Calculated properties

Q: What does r2SCAN+rVV10 give for the potassium aluminum telluride KAlTe₂ in I4/mcm, tetragonal?
A: The pressure coefficient of the mean refractive index is 46.10 10⁻³ per GPa, the largest stress-optical coefficient is 32.1 per TPa, the highest AO figure of merit for longitudinal acoustic waves is 69.64 10⁻¹⁵ s³/kg and the maximum n⁷p²/(ρv) for Brillouin scattering is 1367.2 10⁻⁹ m² s/kg.

Task: estimate the r2SCAN+rVV10 result for CaCuTeF in P4/nmm.
Answer: pressure coefficient of the mean refractive index 3.20 10⁻³ per GPa, highest AO figure of merit for longitudinal acoustic waves 3.12 10⁻¹⁵ s³/kg and maximum n⁷p²/(ρv) for Brillouin scattering 609.3 10⁻⁹ m² s/kg